{"formula": "unmodified anatase TiO2(101)", "case": "reaction Ti* + 4 Htfac(g) → Ti vacancy holding 4 H + Ti(tfac)4(g) (tfac = trifluoroacetylacetonate) at a top Ti atom (originally bonded to 5 O), 1.55 nm² surface cell", "xc": "ωB97M-V//r²SCAN+rVV10", "remark": "r2SCAN+rVV10 missed its lab check on which materials etch", "net reaction energy per atom removed [eV]": -1.16}
{"formula": "Pca2₁ HfO2 with Ga on 9.38% and V on 9.38% of the cation sites", "case": "no applied stress, random alloy modelled by one Hf26Ga3V3O64 SQS, single-domain, axis convention: 1 the longest axis, 3 parallel to P on the fluorite-referenced branch", "xc": "DFT (LDA)", "remark": "not checked against measurements; uncertain, as one strain is very soft; functionals disagree widely", "d33 [pm/V]": -3.8}
{"formula": "Si", "case": "complex formed by a Se substitutional and a B substitutional, total magnetic moment 0 μB for q = +1 and 1 μB for q = 0", "xc": "hybrid DFT (HSE06)", "configuration-coordinate difference ΔQ between the q = +1 and q = 0 equilibrium geometries [amu^½ Å]": 0.48, "maximum ionic displacement between the +1 and 0 charge states [Å]": 0.03}
{"formula": "third transition state for Si–O bond cleavage in Si(OH)2F-OSi(OH)3 (SiO2 cluster model) by H3PO4 in water", "case": "4 further explicit waters, etchant at 1 mol/L, associative path; at this point: Si-O breaks", "xc": "B3LYP-D4/C-PCM", "d(Si–O) for the bond to the leaving group [Å]": 2.161, "imaginary frequency (absolute value) [cm⁻¹]": 59}
{"formula": "GaAs", "case": "complex formed by the As vacancy and a Si atom occupying an As lattice site, charge +1, spin 1/2, about Cs symmetry, nucleus: Ga with 4 As at 2.45 to 2.48 Å, 4.03 Å from the atom with the most spin", "xc": "r²SCAN on HSE06 geometries", "remark": "this charge is never the stable one; the isotropic part lacks core polarization; in a test radical the isotropic part was over 25% off the all-electron value", "⁶⁹Ga isotropic hyperfine coupling [MHz]": 60.9, "Ga-69 dipolar hyperfine constant A_dip (A∥ = A_iso + 2A_dip) [MHz]": 4.69}
{"formula": "Ga-Zn-O in the amorphous phase (Ga:Zn at. ratio 2:1)", "case": "Ga atom (neighbours O at 1.81, 1.89, 2.10 and 2.14 Å; H at 1.60 Å; nearest metal Ga at 2.96 Å; 1.6 Å from the defect) at interstitial H (charge -1; as H on metal; nearest metals Ga at 1.6 Å, Zn at 1.8 Å, Ga at 2.9 Å, Ga at 3.2 Å and Zn at 3.2 Å)", "xc": "DFT (r2SCAN)", "remark": "such values missed their lab check; a learned potential made the glass; usually not the lowest form at this charge", "⁷¹Ga quadrupolar coupling constant C_Q [MHz]": -31.5, "EFG tensor asymmetry": 0.51}
{"formula": "first intermediate in the aqueous cleavage of the Si-O bond of Si(OSiH3)2(O⁻)-OSiH3 (a cluster model of SiO2 in an alkali) by HF with H3O⁺", "case": "3 further explicit waters, etchant at 1 mol/L, its parts already together, associative path; at this point: adduct", "xc": "ωB97M-V/SMD//B3LYP-D4", "Si–O(leaving group) Wiberg bond index": 0.52, "net atomic charge of the silicon centre from intrinsic atomic orbitals [e]": 1.89, "leaving O atom charge (IAO) [e]": -0.98, "Wiberg bond index of the newly formed Si–F bond": 0.46}
{"formula": "dissociation of adsorbed TaCl5 into adsorbed TaCl4 and Cl on the H-covered, Si-terminated TaSi2(10-12) surface (13.8 H nm⁻²)", "case": "surface cell area 1.53 nm²", "xc": "rev-vdW-DF2", "remark": "this method missed its lab check on clean surfaces' barriers; the surface itself rearranges; it binds differently on the clean surface", "ΔΔE_TS (covered − clean, each vs. gas phase) [eV]": 1.55}
{"formula": "oxidation of the Si–Si bond in the silicon cluster model Si(SiH3)2F-SiH3 by ClO⁻ in aqueous solution", "case": "1 M etchant, +3 explicit H2O, multi-step oxidation", "xc": "ωB97M-V/SMD//B3LYP-D4", "remark": "this method missed its lab check; no saddle was found, so a constrained structure stands in for it", "electronic energy of the first transition state (Si-O bond formation) relative to the separated reactants [kJ/mol]": -34.1}
{"formula": "interstitial H near the Si(111)/SiO2 interface", "case": "d = 3.4 Å from interface 1 into a-SiO2, bonding: 1 O (q = +1), 1 Si (q = -1)", "xc": "hybrid DFT (HSE06)", "remark": "one site in one model", "integrated spin density in charge state +1 [μ_B]": 0.00, "distance from the H atom to its nearest bonded neighbor, O, in the +1 charge state [Å]": 1.019, "q_IAO(H), charge state +1 [e]": 0.41}
{"formula": "ferroelectric orthorhombic HfO2", "case": "complex formed by an Y atom occupying a Hf lattice site and a F atom occupying an O lattice site, net charge -1, electron spin 1/2, host O site with 3 bonds to Hf averaging 2.10 Å, symmetry close to C1", "xc": "PBEsol on HSE06 geometries", "remark": "this charge is never the stable one; the electron may be partly the host's own", "total spin population on the F atoms [electrons]": 0.01, "total spin population on the Hf atoms [electrons]": 0.63, "total spin population on the O atoms [electrons]": 0.36, "total spin population on the Y atoms [electrons]": 0.00}
{"formula": "the aqueous cleavage of the In-N bond of In(OH)F(H2O)-NHIn(OH)2(H2O) (a cluster model of InN) by H2O2 (keeping its O-O bond)", "case": "3 further explicit waters, etchant at 1 mol/L, a path on which the metal first binds the new group", "xc": "ωB97M-V/SMD//B3LYP-D4", "remark": "this method missed its lab check; the metal has fewer neighbors than in many solids, so may react far more easily than its film; the metal may hold too few waters; ωB97M-V's barriers on metals are below measured ones; forms with a further bridge, which can be much lower, were left out", "gas-phase electronic contribution to ΔG‡ at 25 °C [kJ/mol]": 59.8, "continuum solvation correction ΔΔG_solv to the free-energy barrier at 25 °C [kJ/mol]": 8.4, "contribution of the zero-point energy change to the free energy of activation at 25 °C [kJ/mol]": -2.5, "thermal enthalpy contribution to the Gibbs free energy of activation at 25 °C [kJ/mol]": -3.8, "contribution of the entropy of activation to ΔG‡ at 25 °C (−TΔS‡) [kJ/mol]": 7.9}
{"formula": "C on Hf's site near the interface of monoclinic HfO2(001) on amorphous SiO2", "case": "0.4 Å into the monoclinic HfO2 from interface 2, at a site bonded to 7 O, Fermi level at the VBM of monoclinic HfO2, against graphite and hcp Hf", "xc": "DFT (r2SCAN)", "remark": "one site in one model; includes a wider rearrangement of the stack; not checked against measurements", "defect formation energy in charge state +1 [eV]": 7.68, "defect formation energy in charge state 0 [eV]": 8.10}
{"formula": "(0001) surface of β-Si3N4 bearing 6.0 NH2 and 6.0 NH per square nanometer", "case": "band of the Si-N stretch of NH2 bonded to Si (2 modes per cell) at the reacting site after the step N-H* + SiPh(OMe)3 → N-SiPh(OMe)2* + MeOH, cell area 1.5 nm²", "xc": "rev-vdW-DF2", "remark": "such values missed their lab check in r2SCAN+rVV10; the product may have lower forms", "intensity-weighted ⟨ν̃_harm⟩ [cm⁻¹]": 816}
{"formula": "the aqueous cleavage of the Ta-O bond of TaO(OH)2-OTaO(OH)2 (a cluster model of Ta2O5) by HF2⁻", "case": "2 further explicit waters, etchant at 1 mol/L, a path on which the metal first binds the new group", "xc": "ωB97M-V/SMD//B3LYP-D4", "remark": "this method missed its lab check; the metal has fewer neighbors than in many solids, so may react far more easily than its film; the metal may hold too few waters; ωB97M-V's barriers on metals are below measured ones; forms with a further bridge, which can be much lower, were left out", "gas-phase electronic contribution to ΔG‡ at 25 °C [kJ/mol]": 129.6, "continuum solvation correction ΔΔG_solv to the free-energy barrier at 25 °C [kJ/mol]": -61.6, "contribution of the zero-point energy change to the free energy of activation at 25 °C [kJ/mol]": 1.7, "thermal enthalpy contribution to the Gibbs free energy of activation at 25 °C [kJ/mol]": -1.7, "contribution of the entropy of activation to ΔG‡ at 25 °C (−TΔS‡) [kJ/mol]": 2.0}
{"formula": "wurtzite AlN", "sg": "P63mc", "case": "Ti on Al's site next to interstitial H, net spin 1 μB at charge +1 and 0 μB at charge 0, in a metastable form at charge +1", "xc": "hybrid DFT (HSE06)", "remark": "one charge is never the lowest (negative U); such energies were too low in their lab check", "vertical PL energy, conduction band electron captured by the defect at q = +1 [eV]": 3.07, "vertical defect-to-conduction-band transition energy, initial charge 0 [eV]": 5.27, "vertical luminescence energy for valence-band hole capture, initial defect charge 0 [eV]": 0.32, "vertical absorption energy for exciting a valence band electron to the defect at charge +1 [eV]": 2.52}
{"formula": "β-Ga2O3", "sg": "C2/m, #12", "case": "complex formed by a Zn atom occupying a Ga lattice site and a S atom occupying an O lattice site, charge +1, on the O site with 3 Ga at 1.84 to 1.94 Å and the Ga site with 6 O at 1.94 to 2.07 Å, atom: S with 1 O at 1.71 Å, 2 Ga at 2.24 to 2.38 Å and 1 Zn at 2.65 Å, part of the defect", "xc": "r²SCAN ΔSCF", "remark": "such values missed their lab check, which had only other elements", "S 2p binding energy minus that of sulfur substituting for oxygen in charge state 0 [eV]": 2.54, "initial-state contribution to the S 2p core-level shift relative to substitutional S on the O site in charge state 0 [eV]": 2.48, "final-state screening term in ΔEB(S 2p) relative to S_O(q = 0) [eV]": 0.06}
{"formula": "cubic diamond (C)", "case": "Co substitutional, charge -1, spin 1, about C3v symmetry, nucleus: C with 4 C at 1.52 to 1.56 Å, 2.49 Å from the atom with the most spin, mean of 3 alike", "xc": "r²SCAN on HSE06 geometries", "N↑ − N↓ in the atom's Voronoi cell [electrons]": -0.004}
{"formula": "amorphous Zn2SiO4", "case": "reaction Si-O + H2 → Si-H + H-O of one molecule with one Si-O bond, at one 1.61 Å bond picked as typical, with the attacked Si bonded to 4 O, and the leaving O to 1 Si and 2 Zn at angles of 118° and 148° to the bond", "xc": "PBE0-D3(BJ) on r²SCAN+rVV10 geometries", "remark": "a learned potential made the glass; reducing the cations instead may be far more favourable; the attacked bond doesn't fully break", "calculated cell bandgap at the Γ point after the reaction [eV]": 4.94}
{"formula": "the reaction Cu(hfac)(cod)* → Cu(cod)* + hfac* on Al-terminated θ-CuAl2(001) precovered with 3.8 C2H5 per nm²", "case": "1.83 nm² cell, cod: 1,5-cyclooctadiene, hfac: hexafluoroacetylacetonate", "xc": "harmonic transition-state theory on r²SCAN+rVV10//rev-vdW-DF2", "remark": "the same calculation in rev-vdW-DF2 missed its lab check on clean surfaces' barriers; the layer rearranges into a higher form than its reference, and a lower one may exist; an adsorbed state may be short-lived; it may split as it lands; may be too fast, as any rise to the separated fragments isn't counted", "base-10 logarithm of the forward reaction rate constant in s⁻¹ at 200 °C": 10.0, "base-10 logarithm of the forward reaction rate constant in s⁻¹ at 300 °C": 10.5, "base-10 logarithm of the forward reaction rate constant in s⁻¹ at 400 °C": 10.9}
{"formula": "bare α-Al2O3(0001)", "case": "surface Al atom (bonded to 3 O, and to N of the adsorbate; 0.3 Å above the adsorbate-free surface's top heavy atom) beside intact adsorbed HNEtMe, coverage 0.73 per nm²", "xc": "HSE06 ΔSCF on r²SCAN+rVV10 geometries", "binding energy offset of the aluminum 2p3/2 photoemission peak from the substrate's own peak [eV]": -0.43}
{"formula": "clean bixbyite Y2O3(111)", "case": "reaction YCl3(N2H4)2* + 3 H* (on O) → Y vacancy holding 3 H + YCl3(N2H4)2(g) at a top Y atom (originally bonded to 5 O), 1.94 nm² surface cell", "xc": "ωB97M-V//r²SCAN+rVV10", "remark": "not checked against measurements; a state may be metastable", "desorption energy (E_des) of the etch product [eV]": 6.73}
{"formula": "amorphous oxide with a metal composition of In:Ga:Zn = 2:3:1", "case": "In atom (with a share of the trapped electrons; neighbours O at 2.21, 2.26, 2.50 and 2.52 Å; nearest metal In at 2.91 Å; 2.82 Å from the defect) at interstitial H (charge -1; as a hydroxyl; nearest metals Ga at 2.3 Å, Ga at 2.3 Å, Ga at 2.7 Å, In at 2.8 Å and In at 2.9 Å)", "xc": "DFT (r2SCAN)", "remark": "a learned potential made the glass; metals trap two of the electrons, and in HSE06 such forms are almost never as stable as charge +1", "additional s electron count in the atom's sphere compared with its defect-free value": 0.33}
{"formula": "ScAl3", "sg": "Pm-3m, #221", "case": "substitutional Ni solute on the Al site at a coherent (111) twin boundary, twinned by reflection, its bulk site taken as zero", "xc": "r²SCAN (VASP)", "remark": "not checked against measurements", "site energy ΔE with a coordination shell of 8 Al and 4 Sc, 0.0 Å from the central plane of the planar defect [eV]": -0.170, "site energy ΔE with a coordination shell of 8 Al and 4 Sc, 2.3 Å from the central plane of the planar defect [eV]": 0.048, "site energy ΔE with a coordination shell of 8 Al and 4 Sc, 4.7 Å from the central plane of the planar defect [eV]": 0.001}